Simulation summary

Calculations on VPt6Al (space group P4/mmm) with r²SCAN yield a bulk modulus of 252 GPa. With r²SCAN, we obtain for Sr2Rh2Zn3 (space group C2/m, #12) a bulk modulus of 64 GPa. Calculations on Cu2AsPO7 (space group Cm, #8) with r²SCAN yield a bulk modulus of 98 GPa. With r²SCAN, we obtain for Mn3Pt4Au (space group Pmmm, #47) a bulk modulus of 187 GPa.